Calculated properties

GaAl4N5 (space group I-4m2), temperature: 300, grain: 20
functional: Boltzmann equation in PET-MAD, on a structure that the potential relaxed and DFT didn't
orientationally averaged lattice thermal conductivity κ_lat with grain-boundary scattering (d = 20 nm, T = 300 K, ML potential, BTE): 19.57 W/mK

HfN2O3Si2 (space group Pbam), temperature: 300, grain: 20
functional: Boltzmann equation in PET-MAD, on a structure that the potential relaxed and DFT didn't
orientationally averaged lattice thermal conductivity κ_lat with grain-boundary scattering (d = 20 nm, T = 300 K, ML potential, BTE): 7.26 W/mK

Be3TeSe2 (space group I-4m2), temperature: 300, grain: 20
functional: Boltzmann equation in PET-MAD, on a structure that the potential relaxed and DFT didn't
orientationally averaged lattice thermal conductivity κ_lat with grain-boundary scattering (d = 20 nm, T = 300 K, ML potential, BTE): 7.01 W/mK

MgZn3O4 (space group P3m1), temperature: 300, grain: 20
functional: Boltzmann equation in PET-MAD, on a structure that the potential relaxed and DFT didn't
orientationally averaged lattice thermal conductivity κ_lat with grain-boundary scattering (d = 20 nm, T = 300 K, ML potential, BTE): 9.24 W/mK

HfNF (space group F-43m), temperature: 300, grain: 20
functional: Boltzmann equation in PET-MAD, on a structure that the potential relaxed and DFT didn't
orientationally averaged lattice thermal conductivity κ_lat with grain-boundary scattering (d = 20 nm, T = 300 K, ML potential, BTE): 5.07 W/mK

Mg3NiO4 (space group Pm-3m), temperature: 300, grain: 20
functional: Boltzmann equation in PET-OMat, on a structure that the potential relaxed and DFT didn't
orientationally averaged lattice thermal conductivity κ_lat with grain-boundary scattering (d = 20 nm, T = 300 K, ML potential, BTE): 8.55 W/mK

ordered Ga0.2Al0.8P (space group Cmc2_1), temperature: 300, grain: 20
functional: Boltzmann equation in PET-MAD, on a structure that the potential relaxed and DFT didn't
orientationally averaged lattice thermal conductivity κ_lat with grain-boundary scattering (d = 20 nm, T = 300 K, ML potential, BTE): 6.72 W/mK

cadmium germanium nitride (space group I-42d), temperature: 300, grain: 20
functional: Boltzmann equation in PET-MAD, on a structure that the potential relaxed and DFT didn't
orientationally averaged lattice thermal conductivity κ_lat with grain-boundary scattering (d = 20 nm, T = 300 K, ML potential, BTE): 4.24 W/mK

AsGeNb2RhRu (space group R3m), temperature: 300, grain: 20
functional: Boltzmann equation in PET-MAD, on a structure that the potential relaxed and DFT didn't
orientationally averaged lattice thermal conductivity κ_lat with grain-boundary scattering (d = 20 nm, T = 300 K, ML potential, BTE): 7.53 W/mK

MgS (space group F-43m), temperature: 300, grain: 20
functional: Boltzmann equation in PET-MAD, on a structure that the potential relaxed and DFT didn't
orientationally averaged lattice thermal conductivity κ_lat with grain-boundary scattering (d = 20 nm, T = 300 K, ML potential, BTE): 10.74 W/mK

Be2N4SiTi (space group I-42m), temperature: 300, grain: 20
functional: Boltzmann equation in PET-MAD, on a structure that the potential relaxed and DFT didn't
orientationally averaged lattice thermal conductivity κ_lat with grain-boundary scattering (d = 20 nm, T = 300 K, ML potential, BTE): 13.75 W/mK

ordered Mg0.2Zn0.8S (space group I-4m2), temperature: 300, grain: 20
functional: Boltzmann equation in PET-MAD, on a structure that the potential relaxed and DFT didn't
orientationally averaged lattice thermal conductivity κ_lat with grain-boundary scattering (d = 20 nm, T = 300 K, ML potential, BTE): 3.41 W/mK

calcite-type gallium borate (space group R-3c), temperature: 300, grain: 20
functional: Boltzmann equation in PET-MAD, on a structure that the potential relaxed and DFT didn't
orientationally averaged lattice thermal conductivity κ_lat with grain-boundary scattering (d = 20 nm, T = 300 K, ML potential, BTE): 6.47 W/mK

Ca2Mg2N3OY (space group R3m), temperature: 300, grain: 20
functional: Boltzmann equation in PET-MAD, on a structure that the potential relaxed and DFT didn't
orientationally averaged lattice thermal conductivity κ_lat with grain-boundary scattering (d = 20 nm, T = 300 K, ML potential, BTE): 4.25 W/mK

FeMg3O4 (space group Pm-3m), temperature: 300, grain: 20
functional: Boltzmann equation in PET-OMat, on a structure that the potential relaxed and DFT didn't
orientationally averaged lattice thermal conductivity κ_lat with grain-boundary scattering (d = 20 nm, T = 300 K, ML potential, BTE): 7.26 W/mK

GeOsS (space group P2_1/c), temperature: 300, grain: 20
functional: Boltzmann equation in PET-MAD, on a structure that the potential relaxed and DFT didn't
orientationally averaged lattice thermal conductivity κ_lat with grain-boundary scattering (d = 20 nm, T = 300 K, ML potential, BTE): 4.15 W/mK

quicklime (space group P6_3/mmc), temperature: 300, grain: 20
functional: Boltzmann equation in PET-MAD, on a structure that the potential relaxed and DFT didn't
orientationally averaged lattice thermal conductivity κ_lat with grain-boundary scattering (d = 20 nm, T = 300 K, ML potential, BTE): 11.33 W/mK

LaBO3 (space group Pnma), temperature: 300, grain: 20
functional: Boltzmann equation in PET-MAD, on a structure that the potential relaxed and DFT didn't
orientationally averaged lattice thermal conductivity κ_lat with grain-boundary scattering (d = 20 nm, T = 300 K, ML potential, BTE): 2.06 W/mK

MgTi(PO4)2 (space group C2/m), temperature: 300, grain: 20
functional: Boltzmann equation in PET-MAD, on a structure that the potential relaxed and DFT didn't
orientationally averaged lattice thermal conductivity κ_lat with grain-boundary scattering (d = 20 nm, T = 300 K, ML potential, BTE): 2.53 W/mK